Calculated properties

an N vacancy near the interface of SiO2 on GaN(1-100), 1.8 Å into the GaN from interface 2, at a site bonded to 4 Ga by HISS (remark: one site in one model; shallow levels aren't counted; the defect moves or rebonds away from this site; a charge may be bound only by the small cell) => equilibrium charge state with EF = E_VBM of GaN 2 e, stable charge state for the Fermi level at the GaN conduction band minimum 1 e
interstitial H near the interface of Si3N4 on the polar faces of GaN, 5.4 Å into the GaN from interface 2, the N face, (000-1), of GaN against Si3N4, bonded to 1 Ga + 1 N at charge +1, bonded to 3 Ga at charge -1 by HSE (remark: one site in one model; shallow levels aren't counted) => equilibrium charge state with EF = E_VBM of GaN 1 e, stable charge state for the Fermi level at the GaN conduction band minimum -1 e